crystal	space group	case	functional	remark	result
NbZrGe₂Sb₂	No. 99	under biaxial strain of -3% in the (001) plane, other dimensions fixed	PBEsol	-	lowest Γ-point phonon frequency excluding acoustic modes (imaginary reported as negative) 116.6 1/cm
HfWN	P31m	-	HSE06	-	electronic density of states near the Fermi level (within about 0.2 eV) 0.227 states/eV per atom
Nb₂HfYGe₂	No. 99	-	HSEsol	-	electronic density of states near the Fermi level (within about 0.2 eV) 0.519 states/eV per atom
Sr2ScAlO6	Fm-3m	on the lattice of Sr2TiAlO6	PBEsol	-	calculated energy band gap 0.00 eV
TlKSeS	No. 46	-	r2SCAN	-	static ε_r 11.4
W₂NbS₄Te₂	No. 8	at 1.5 gigapascals	optB88-vdW	-	volume 20.9 Å3/atom
In₂Y₂S	No. 166	-	HSE06	-	electronic density of states near the Fermi level (within about 0.2 eV) 0.488 states/eV per atom
BAl₄As₄Sb	No. 44	-	PET-MAD-S 1.6+D3(BJ) (machine-learned potential)	-	lowest Γ-point phonon frequency excluding acoustic modes (imaginary reported as negative) 59.95 1/cm; average κ_L at 300 K 23.58 W/(m·K); directionally averaged lattice thermal conductivity at 300 K without isotope scattering 23.79 W/(m·K)
AlGaSb2O8	P2	-	PBEsol	doubtful	harmonic average of the effective mass of holes over crystal directions 4.012 m_0
BiLa₂O₂	No. 139	-1.6% biaxial strain parallel to (001)	r2SCAN	-	lowest Γ-point phonon frequency excluding acoustic modes (imaginary reported as negative) 62.43 1/cm
Mo₂B₃	No. 44	-	revTPSS	-	electronic density of states near the Fermi level (within about 0.2 eV) 0.330 states/eV per atom
SnMoW	No. 139	+0.5% biaxial strain parallel to (001)	PBEsol	-	lowest Γ-point phonon frequency excluding acoustic modes (imaginary reported as negative) 62.25 1/cm